We ran DFT-r2SCAN on VFe$_{14}$Al in Cmmm and found that its magnetisation is 2.06 T and its spin polarisation at Fermi level is -23 %. We ran DFT-r2SCAN on Eu$_{3}$IrO$_{7}$ in Cmcm and found that its magnetisation is 1.27 T and its spin polarisation at Fermi level is 100 %. We ran DFT-r2SCAN on TiV$_{3}$ in Cmcm and found that its magnetisation is 0.28 T and its spin polarisation at Fermi level is -35 %. When Li$_{2}$USnCl$_{8}$ in P$\bar{1}$ is calculated with r²SCAN+U, the magnetisation is 0.068 T. We ran DFT-r2SCAN on RbSr2F6 in Fmmm and found that its magnetisation is 0.072 T and its spin polarisation at Fermi level is -99 %. When CeUN$_{2}$H in P4/nmm is calculated with DFT-r2SCAN, the magnetisation is 0.47 T and the spin polarisation at Fermi level is 87 %. When ZnPuF$_{6}$·3H$_{2}$O in C2/c is calculated with DFT-r2SCAN, the magnetisation is 0.28 T. We ran DFT-r2SCAN on FePd$_{6}$Pt$_{2}$ in P4$_{2}$/mnm and found that its magnetisation is 0.56 T and its spin polarisation at Fermi level is -39 %.